DFT results

ordered Mg0.5Zn0.5Sn0.5Si0.5O3 (R3, #146) | MACE-MPA-0 (machine-learned potential) | c44: 23.49 GPa | largest normal-mode wavenumber at the simulation cell's Brillouin-zone center: 666.6 1/cm | mixing enthalpy with respect to R3 MgZnSn2O6 and R3 MgZnSi2O6: 38.52 meV/atom | polycrystalline Poisson's ratio ν (Hill average): 0.297 | v_L (polycrystal): 5.671 km s⁻¹ | transverse acoustic velocity v_T in polycrystalline form: 3.045 km s⁻¹
ZrRuNiSi2 (I-4m2, #119) | SevenNet-0 (machine-learned potential) | c44: 42.52 GPa
CoCu (P-6m2, #187) | PET-OMat-S (machine-learned potential) | c44: 48.66 GPa
HfWFe4 (P6_3mc, #186) | PET-OMat-S (machine-learned potential) | c44: 60.72 GPa
B6P5N (P31m) | PET-MAD-S 1.6 (machine-learned potential) | c44: 149.4 GPa | largest normal-mode wavenumber at the simulation cell's Brillouin-zone center: 866.9 1/cm | polycrystalline Poisson's ratio ν (Hill average): 0.142 | Vickers hardness H_V from an empirical formula: 26.34 GPa | v_L (polycrystal): 11.72 km s⁻¹ | transverse acoustic velocity v_T in polycrystalline form: 7.570 km s⁻¹
Ti2TaCo9 (P4/mmm, #123) | EAM (force field) | c44: 95.88 GPa | polycrystalline Poisson's ratio ν (Hill average): 0.336
Hf2Zr2TiN5 (R-3m) | PET-MAD-S 1.6 (machine-learned potential) | c44: 175.1 GPa | polycrystalline Poisson's ratio ν (Hill average): 0.240
ordered Mg0.5Zn0.5SiO3 (R3, #146) | rigid-ion Morse (force field) | c44: 63.71 GPa | largest normal-mode wavenumber at the simulation cell's Brillouin-zone center: 920.5 1/cm | polycrystalline Poisson's ratio ν (Hill average): 0.322 | v_L (polycrystal): 8.249 km s⁻¹ | transverse acoustic velocity v_T in polycrystalline form: 4.229 km s⁻¹ | Debye characteristic temperature from elastic data: 674.0 K
chalcopyrite AgAlTe2 | r2SCAN | c44: 24.31 GPa | polycrystalline Poisson's ratio ν (Hill average): 0.333 | v_L (polycrystal): 3.671 km s⁻¹ | transverse acoustic velocity v_T in polycrystalline form: 1.836 km s⁻¹ | Debye characteristic temperature from elastic data: 195.9 K
ordered InP0.5Sb0.5 (P-4m2, #115) | PBEsol+D3(BJ) (remark: doubtful) | c44: 30.78 GPa | polycrystalline Poisson's ratio ν (Hill average): 0.324 | Vickers hardness H_V from an empirical formula: 3.504 GPa
HgGa2Te4 (I-42m, #121) | PET-OMAD-S (machine-learned potential) | c44: 17.46 GPa | polycrystalline Poisson's ratio ν (Hill average): 0.329 | v_L (polycrystal): 2.806 km s⁻¹ | transverse acoustic velocity v_T in polycrystalline form: 1.416 km s⁻¹ | Debye characteristic temperature from elastic data: 150.6 K
CoAl2 (P-3m1, #164) | MEAM (force field) (remark: doubtful: it relaxed to a cell whose proportions differ from the given one's by over 8%) | c44: 93.47 GPa
Sc4InAl2N7 (R3m, #160) | PET-OMAD-S (machine-learned potential) | c44: 112.3 GPa | polycrystalline Poisson's ratio ν (Hill average): 0.245
MnFeTe2 (P-3m1, #164) | PET-OMat-S (machine-learned potential) | c44: 44.80 GPa | polycrystalline Poisson's ratio ν (Hill average): 0.201 | v_L (polycrystal): 3.714 km s⁻¹ | transverse acoustic velocity v_T in polycrystalline form: 2.273 km s⁻¹ | Debye characteristic temperature from elastic data: 278.2 K
CdZn4Se3Te2 (R3m) | Stillinger-Weber (force field) | c44: 22.07 GPa
Hf2ZrTi4N7 (I4mm, #107) | PET-OMat-S (machine-learned potential) | c44: 111.4 GPa
beta-Si3N4 (P63/m) | PBE | c44: 99.67 GPa [experiment: C44 106 GPa (β, ceramic, single-crystal constants from X-ray elastic constants via Kröner model, pressureless sintered, X-ray diffraction sin²ψ)]
LaOI (P4/nmm, #129) | MACE-MPA-0+D3(BJ) (machine-learned potential) | c44: 24.22 GPa | polycrystalline Poisson's ratio ν (Hill average): 0.201
Co3PtPd8Ni4 (R3m, #160) | EAM (force field) | c44: 51.14 GPa | largest normal-mode wavenumber at the simulation cell's Brillouin-zone center: 270.8 1/cm
ordered PtSe0.25S1.75 (P3m1, #156) | PBE+D3(BJ) (remark: doubtful) | c44: 46.59 GPa | polycrystalline Poisson's ratio ν (Hill average): 0.193
Ti2NbN3 (I4/mmm) | PET-MAD-S 1.6 (machine-learned potential) | c44: 74.39 GPa | polycrystalline Poisson's ratio ν (Hill average): 0.303 | v_L (polycrystal): 8.184 km s⁻¹ | transverse acoustic velocity v_T in polycrystalline form: 4.352 km s⁻¹ | Debye characteristic temperature from elastic data: 672.5 K
ordered In0.2Ga0.8As (I-4, #82) | PET-MAD-S 1.6+D3(BJ) (machine-learned potential) | c44: 48.76 GPa | polycrystalline Poisson's ratio ν (Hill average): 0.252 | Vickers hardness H_V from an empirical formula: 5.651 GPa | v_L (polycrystal): 4.556 km s⁻¹ | transverse acoustic velocity v_T in polycrystalline form: 2.624 km s⁻¹ | Debye characteristic temperature from elastic data: 303.0 K
ordered MgGa1.5Al0.5O4 (R-3m, #166) | SevenNet-l3i5+D3(BJ) (machine-learned potential) | c44: 67.38 GPa | largest normal-mode wavenumber at the simulation cell's Brillouin-zone center: 678.9 1/cm | polycrystalline Poisson's ratio ν (Hill average): 0.307 | v_L (polycrystal): 7.617 km s⁻¹ | transverse acoustic velocity v_T in polycrystalline form: 4.016 km s⁻¹ | Debye characteristic temperature from elastic data: 613.9 K
SrBi2O6 (P-31m, #162) | PBEsol | c44: 34.90 GPa | polycrystalline Poisson's ratio ν (Hill average): 0.304 | v_L (polycrystal): 4.276 km s⁻¹ | transverse acoustic velocity v_T in polycrystalline form: 2.270 km s⁻¹ | Debye characteristic temperature from elastic data: 300.0 K